DFT results

crystal & space group & system & theory & remark & surface formation energy [J/m²] \\
\hline
Ca$_4$LiB$_3$N$_6$(100) surface & Im-3m, cubic & - & r²SCAN & - & 1.33 \\
IrCs$_2$OCl$_5$(112) surface & I4mm, tetragonal & - & r²SCAN & - & 0.13 \\
LiVP2O7 & P21 & (100) surface & r2SCAN+rVV10 & - & 1.01 \\
ZnBeGe$_2$As$_4$(112) surface & I-4, tetragonal & - & r²SCAN & may be polar & 0.92 \\
dimorphite (As$_4$S$_3$) & Pnma, orthorhombic & (100) facet & r2SCAN+rVV10 & - & 0.16 \\
α-quartz-type BeF$_2$(10-11) surface & - & - & r²SCAN & - & 0.82 \\
GaFeY$_2$O$_6$(010) surface & P2$_1$/c, monoclinic & - & r2SCAN+U & - & 1.39 \\
BiSr$_2$RbO$_5$(101) surface & Immm, orthorhombic & - & r²SCAN & - & 0.74 \\
Cd$_2$SrO$_3$(110) surface & Immm, orthorhombic & - & r²SCAN & perhaps lowered by a distortion & 0.87 \\
NaMg(SO4)F·2H2O & P21/m & (100) surface & r²SCAN & - & 0.32 \\
MgCsSbTe$_3$(001) surface & Cmc2$_1$, orthorhombic & - & r2SCAN+rVV10 & may be polar & 0.60 \\
Sc4Cr2O9 & P-3c1 & (0001) surface & r²SCAN & - & 1.51 \\
Nb$_2$TaB$_2$(110) surface & P4/mbm, tetragonal & - & r²SCAN & - & 3.43 \\
dysprosium iron boride DyFe₂B₂ & Fddd & (101)-oriented surface & r²SCAN & - & 1.87 \\
Sr$_3$BaO$_4$(201) surface & Cmmm, orthorhombic & - & r²SCAN & - & 0.52 \\
Cd$_3$CaO$_4$(001) surface & Imm2, orthorhombic & - & r²SCAN & - & 0.84 \\